DFT results

B2GP-PLYP-D3(BJ)//ωB97X-D3(BJ) run on the gas-phase ion-pair formation e⁻ + As2H4 → AsH2⁺ + AsH2⁻ + e⁻, parent molecule: diarsane (remark: not checked against measurements) finished: thermodynamic threshold (T = 0 K) = 10.24 eV
PBE0-D3(BJ)//ωB97X-D3(BJ) run on gas-phase dissociative ionization e⁻ + BBr3(SMe2) → BBr3 + Me2S⁺ + 2 e⁻ (remark: not checked against measurements) finished: thermodynamic threshold (T = 0 K) = 9.36 eV
r2SCAN-D4//ωB97X-D3(BJ) run on gas-phase dissociative electron attachment e⁻ + Te(OH)(OMe) → Te(OMe)⁻ + OH (remark: not checked against measurements) finished: thermodynamic threshold (T = 0 K) = 0.96 eV
B2GP-PLYP-D3(BJ)//ωB97X-D3(BJ) run on the gas-phase dissociative ionization e⁻ + PdCl2 → PdCl + Cl⁺ + 2 e⁻ (remark: not checked against measurements) finished: thermodynamic threshold (T = 0 K) = 15.00 eV